- PdCuSi4 (R-3m, no. 166): optB86b-vdW density of states within about 0.4 eV of the Fermi level 0.314 states/eV per atom
- TiNbN2 (Pmm2, no. 25): DFT-PBE formation energy -1.27 eV per atom
- NiSi2P3, (010) thin film, thickness: approx. 11 Å, indexing: ordered cell, substitution: Sb for outermost P: DFT-r2SCAN density of states within about 0.2 eV of the Fermi level 0.401 states/eV per atom
- indium monoselenide (Pnnm, no. 58): DFT-PBEsol lattice constant a 4.461 Å, lattice constant b 11.08 Å, lattice constant c 4.128 Å